crystal & space group & method & remark & energy released on reaction with solid S (RPA) [eV per S atom] \\
\hline
ScCu2P2 & P-3m1 & the RPA on a reaction (on r2SCAN's orbitals) & - & 1.62 \\
AlGeMo & P3₂12 & the RPA on a reaction (on r2SCAN's orbitals, with some energies from r2SCAN) & with the correction of another form of a product & 1.87 \\
AuBe5-type HfNi₅ & - & the RPA on a reaction (on r2SCAN's orbitals) & - & 1.74 \\